Compound & Symmetry & Theory & Result \\
\hline
triclinic AgPdS₂O₈ & P1̄, triclinic & r²SCAN & EFG tensor eigenvalue Vzz for Ag 3.46 ×10²¹ V/m²; (Vxx − Vyy)/Vzz at the Ag site 0.32; EFG tensor eigenvalue Vzz for S -2.92 ×10²¹ V/m²; (Vxx − Vyy)/Vzz at the S site 0.71; abs(CQ) for S 4.90 MHz; position of the highest-frequency peak in the sulfur NQR spectrum 2.65 MHz \\
Mg4Pd2Ag3 & P-3m1 & r²SCAN & EFG tensor eigenvalue Vzz for Pd -3.25 ×10²¹ V/m²; (Vxx − Vyy)/Vzz at the Pd site 0.00; abs(CQ) for Pd 51.9 MHz; position of the highest-frequency peak in the palladium NQR spectrum 15.6 MHz \\
monoclinic Mo₅W & C2/m, monoclinic & r²SCAN & EFG tensor eigenvalue Vzz for W 1.00 ×10²¹ V/m²; (Vxx − Vyy)/Vzz at the W site 0.44 \\
orthorhombic Pd₃SrSi & Imma, orthorhombic & r²SCAN & EFG tensor eigenvalue Vzz for Sr 2.00 ×10²¹ V/m²; (Vxx − Vyy)/Vzz at the Sr site 0.24; abs(CQ) for Sr 14.8 MHz; position of the highest-frequency peak in the strontium NQR spectrum 2.45 MHz; EFG tensor eigenvalue Vzz for Si -4.87 ×10²¹ V/m²; (Vxx − Vyy)/Vzz at the Si site 0.01 \\